DFT results

According to rVV10, YHI2 [P6_3/mmc] has a harmonic average of the effective mass of holes over crystal directions of 1.690 m₀, a Voigt–Reuss–Hill shear modulus of 15.50 GPa, a Young's modulus E in the Hill approximation of 39.35 GPa, a C11 of 80.31 GPa and a C12 of 22.74 GPa.
According to DFT-PBEsol, antiperovskite Rb3OBr has a harmonic average of the effective mass of holes over crystal directions of 0.865 m₀, a Voigt–Reuss–Hill shear modulus of 11.26 GPa, a Young's modulus E in the Hill approximation of 28.15 GPa, a C11 of 42.42 GPa and a C12 of 6.91 GPa.
At the DFT-HSE06 level, CdZn3Te4 [P-4m2] shows a theoretical density of 5.570 g/cm^3, a mean nearest-neighbour distance of 2.689 Å, a cell parameter a of 4.411 Å, a lattice constant c of 12.55 Å and an average distance from the Te site to its 4 nearest neighbors of 2.708 Å.
According to PBEsol+DMFT, CaFe2Si2 [Fmmm] has a maximum dynamically screened moment of a d shell in the paramagnetic state of 1.169 μ_B, a maximum equal-time d-shell moment of 2.022 μ_B and a mass enhancement m*/m of 2.584.
At the HSE06+D3(BJ) level, γ-SeO2 [Pmc21] shows a computed band gap of 5.26 eV.
According to PBEsol+D3(BJ), Be3CdSe2Te2 [Fmm2] has a harmonic average of the effective mass of holes over crystal directions of 0.276 m₀.
According to DFT-r2SCAN, Cd2ZnS2Te [Imm2] has a cell parameter a of 4.171 Å, a b of 4.243 Å, a lattice constant c of 17.85 Å, a theoretical density of 5.067 g/cm^3 and a mean nearest-neighbour distance of 2.517 Å.
At the DFT-PBEsol level, Sc2HfSnC [P4/mmm] shows a ΔEf of -0.76 eV atom⁻¹.